Ge2Y2Te5 (P-3m1, No. 164), uniaxial strain ∥ [1-100]: -1.5%, transverse dimensions constant
functional: rev-vdW-DF2
hole effective mass mh* harmonically averaged over directions: 0.445 m_e
total energy per atom referenced to zero strain: 1.598 meV/atom
uniaxial stress (tension positive): -1.089 GPa

Hf2N2O (Cmc2_1, No. 36)
functional: vdW-DF
remark: doubtful
hole effective mass mh* harmonically averaged over directions: 2.056 m_e

NaCa2LaTi4O12 (P-42m, No. 111), ε_biax = -0.8% in the (100) plane
functional: GGA-PBE
hole effective mass mh* harmonically averaged over directions: 1.786 m_e
total energy per atom referenced to zero strain: 1.683 meV/atom
mean in-plane normal stress in the tension-positive convention: -2.905 GPa

SnSi5C6 (P3m1), at 1.5 GPa
functional: GGA-PBEsol
hole effective mass mh* harmonically averaged over directions: 0.611 m_e

Sc2InGa2N5 (R3m)
functional: r²SCAN
hole effective mass mh* harmonically averaged over directions: 0.666 m_e

GeSb2S4 (R3m, No. 160), +0.5% axial strain in the [0001] direction
functional: LAK
hole effective mass mh* harmonically averaged over directions: 0.641 m_e

Al4Sb3Bi (Cm), on the lattice of Ga4Sb3Bi
functional: GGA-PBEsol
hole effective mass mh* harmonically averaged over directions: 0.169 m_e

ordered Hf0.5Ti0.5O2 (Pc, No. 7)
functional: LDA+U
remark: doubtful
hole effective mass mh* harmonically averaged over directions: 2.721 m_e

In2Ga2SSe3 (P3m1), -1% biaxial strain in the (0001) plane
functional: PBE+D3(BJ)
hole effective mass mh* harmonically averaged over directions: 0.373 m_e
total energy per atom referenced to zero strain: 1.679 meV/atom
mean in-plane normal stress in the tension-positive convention: -0.951 GPa

ordered CdIn0.5Al1.5O4 (Cm, No. 8), ε_biax = +4.5% in the (001) plane
functional: GGA-PBEsol
hole effective mass mh* harmonically averaged over directions: 2.144 m_e
total energy per atom referenced to zero strain: 31.97 meV/atom
mean in-plane normal stress in the tension-positive convention: 9.867 GPa

ScCu3In2O6 (C2/m)
functional: vdW-DF-cx
remark: doubtful
hole effective mass mh* harmonically averaged over directions: 4.726 m_e

diarsenic triselenide (C2/m, No. 12)
functional: PBE+rVV10L
hole effective mass mh* harmonically averaged over directions: 0.265 m_e

PbGeSi4N8 (R3m, No. 160)
functional: TPSS
hole effective mass mh* harmonically averaged over directions: 0.957 m_e

ordered Ga0.5Al0.5As0.5P0.5 (Pm, No. 6), -1.5% axial strain in the [010] direction
functional: GGA-PBE
hole effective mass mh* harmonically averaged over directions: 0.224 m_e

ordered Mg0.25Zn0.75O (Pmm2, No. 25)
functional: BLYP+D3
remark: doubtful
hole effective mass mh* harmonically averaged over directions: 0.636 m_e

AlB3As4 (Amm2, No. 38)
functional: r²SCAN
remark: doubtful
hole effective mass mh* harmonically averaged over directions: 0.681 m_e

Zn3InGaO6 (R3m, No. 160), ε_biax = +1.2% in the (0001) plane
functional: GGA-PBEsol
remark: doubtful: the differences between the cells may be largely numerical noise or rounding
hole effective mass mh* harmonically averaged over directions: 0.913 m_e

ordered Sr0.5Ca0.5HfO3 (Fm-3m, No. 225)
functional: SCAN
remark: doubtful
hole effective mass mh* harmonically averaged over directions: 1.252 m_e

HfSnGe2O8 (I-4, No. 82), -1.6% axial strain in the [001] direction
functional: GGA-PBEsol
remark: doubtful
hole effective mass mh* harmonically averaged over directions: 4.629 m_e

CrI2 (P21)
functional: PBE+D3(BJ)
remark: doubtful: the gap is so narrow that the bands may be inverted
hole effective mass mh* harmonically averaged over directions: 1.924 m_e

ordered CuIn0.5Ga0.5O2 (Pnnm, No. 58), ε_biax = -1% in the (100) plane
functional: GGA-PBE
remark: doubtful
hole effective mass mh* harmonically averaged over directions: 2.856 m_e

La3Ti2N3O4 (I-4m2, No. 119), +1% axial strain in the [110] direction
functional: GGA-PBE
hole effective mass mh* harmonically averaged over directions: 0.595 m_e
total energy per atom referenced to zero strain: 0.898 meV/atom
uniaxial stress (tension positive): 2.276 GPa

Mg3CdO4 (Pm-3m), -2% biaxial strain in the (001) plane
functional: GLLB-SC
remark: doubtful
hole effective mass mh* harmonically averaged over directions: 0.747 m_e

Mg2CdZn2O5 (R3m), -1.5% uniaxial strain along [0001]
functional: r²SCAN
hole effective mass mh* harmonically averaged over directions: 0.903 m_e
total energy per atom referenced to zero strain: 1.700 meV/atom
uniaxial stress (tension positive): -2.776 GPa